Calculated properties

Calculations on one Ar atom on free-standing monolayer 1H-WSe2 with one Se vacancy in the upper face with transition-state theory on RPBE-D3(0) on r2SCAN+rVV10 geometries (remark: not checked against measurements; bonds of the sheet break open; new bonds form within the sheet; rough, by a factor of ten or more; no tunnelling) yield a base-10 logarithm of the membrane-crossing rate per opening in s⁻¹ from the gas phase at 1 bar and 25 °C of -151.4 and a base-10 logarithm of the membrane-crossing rate per opening in s⁻¹ from the gas phase at 1 bar and 400 °C of -63.7.
With transition-state theory on r2SCAN+rVV10, we obtain for one Br atom on free-standing monolayer 1H-WSe2 with two Se vacancies, one in each face and as close as they can be (remark: not checked against measurements; bonds of the sheet break open; new bonds form within the sheet; an electronic state is unsure; the atom probably desorbs more easily than it passes; rough, by a factor of ten or more; no tunnelling) a log_10[k(25 °C)/s⁻¹] for crossing the sheet-penetration barrier from the site where it lands of -40.7, a log10 of the frequency factor in s⁻¹ for through-sheet crossing from the as-landed state at 25 °C of 12.4, a log_10[k(400 °C)/s⁻¹] for crossing the sheet-penetration barrier from the site where it lands of -11.1 and a log10 of the frequency factor in s⁻¹ for through-sheet crossing from the as-landed state at 400 °C of 12.4.